Calculated properties

PBE run on Ga5AlN5P (Cm) finished: cell parameter a = 12.27 Å, lattice constant b = 3.317 Å, lattice constant c = 7.923 Å, mass per unit volume = 5.108 g/cm3, ⟨dNN⟩ = 1.989 Å, β angle of the conventional unit cell = 106.1 deg